Computed values

Compound & Space group & Method & Result \\
\hline
tetragonal Au4InBi2Sb & I4/mmm & r²SCAN+rVV10 & DOS at the Fermi level 0.46 per eV per atom \\
orthorhombic BaIrSb2 & Cmcm & r²SCAN+rVV10 & ρλ along the worst axis 37.1 ×10⁻¹⁶ Ω m² \\
CsCl-type LuZn & - & r²SCAN & unscreened Drude plasma energy 5.18 eV; lowest bulk plasmon energy 13.67 eV; total solar absorptance of an opaque surface 45 %; fraction of daylight transmitted by a 10-nm-thick film 26 %; mean imaginary part of the interband dielectric function from 800 to 2500 nm 12 \\
VMoP2 & Imm2 & r²SCAN & ρλ along the worst axis 14.3 ×10⁻¹⁶ Ω m² \\
rhombohedral Zr2CBi & R-3m & r²SCAN & N(EF) with SOC 0.48 per eV per atom \\
La3Si4 & Cmcm & r²SCAN & ρλ along the worst axis 53.8 ×10⁻¹⁶ Ω m² \\
Pt5Ge & C2/m & r²SCAN & intraband plasma frequency 3.06 eV; vF,rms 2.86 ×10⁵ m/s; product of electrical resistivity ρ and carrier mean free path λ 17.5 ×10⁻¹⁶ Ω m²; smallest principal plasma frequency 2.82 eV; maximum plasma frequency 3.42 eV; product of bulk resistivity and mean free path (ρ0λ) along the optimal axis 14.6 ×10⁻¹⁶ Ω m² \\
monoclinic Tl3PrPm2Te6 & C2/m & r²SCAN+rVV10 & effective electron mass in the a direction 0.40 mₑ; electron effective mass along the b axis 0.41 mₑ; electron effective mass perpendicular to the ab plane 3.4 mₑ \\
tetragonal VCrPt14 & P4/mmm & r²SCAN & bandgap calculated with spin–orbit coupling (SOC) 0.00 eV \\
YbIn2 & P63/mmc & r²SCAN & ⟨q_Bader⟩(Yb) 1.27 e; ⟨q_Bader⟩(In) -0.64 e \\
tetragonal Fe3Ru & P4/mmm & r²SCAN & real part of the dielectric function at 633 nm 0.10; dielectric loss factor ε″ at 633 nm wavelength 26 \\
monoclinic Zr4CSe5 & C2/m & r²SCAN & elastic constant C46 -5.4 GPa \\
tetragonal Ca8MgN4 & I4/m & r²SCAN & nearest-neighbour bond length d(Ca–N) 2.41 angstrom; closest Mg–Mg contact distance 3.60 angstrom \\
monoclinic RaC2O4·H2O & C2/m & r²SCAN & ΔHf -1.67 eV atom⁻¹ \\
orthorhombic LiY4CuO8 & Cmmm & r²SCAN & energy separation between the two highest valence bands 0.01 eV \\
monoclinic Tl3Ce2BiS6 & C2/m & r²SCAN+rVV10 & average QTAIM atomic volume of Tl 30.5 Å³; average QTAIM atomic volume of Ce 20.5 Å³; average QTAIM atomic volume of Bi 22.2 Å³; average QTAIM atomic volume of S 29.6 Å³ \\